DFT results

According to r²SCAN+rVV10, H6O2ThBr6 (P321) has a magnetic moment per atom of 0.00 Bohr magnetons per atom.